Calculated properties

## low-density a-InGaZnO4 (ρ = 4.75 g/cm³), In atom (neighbours O at 2.10, 2.11, 2.14, 2.21 and 2.38 Å; nearest metal Zn at 2.75 Å; 5.88 Å from the defect) at an O vacancy holding one H (charge 0; as H on metal; the missing O was bonded to 2 In and 1 Ga; nearest metals Ga at 1.6 Å, In at 2.3 Å, In at 3.2 Å, Ga at 3.3 Å and In at 3.6 Å)
LAK on r²SCAN geometries results
remark: a learned potential made the glass; this form is never the stable one in HSE06
atomic s spin population ρs in the PAW sphere: 0.003 electrons
p contribution to the atom's net spin in its projector augmented-wave (PAW) sphere: 0.003 electrons
l = 2 spin population in the atom's PAW augmentation sphere: 0.001 electrons